Computed values

| Formula | Symmetry | Functional | Perceptual lightness L* | CIE a* | b* value | Metric chroma C*ab |
|---|---|---|---|---|---|---|
| Zn3Ir2Ca2 | C2/m | r²SCAN | 79 | -1 | 8 | 8 |